1. PH3 adsorbed on GaN(0001), F-terminated at θ = 3/4 with respect to top Ga, intact molecule, surface coverage 0.95 nm^-2: rev-vdW-DF2//r2SCAN+rVV10 (remark: not checked against measurements; the slab has an unscreened polarization field; a bond of the surface opens) E_slab+ads − E_slab − E_ads,free -1.60 eV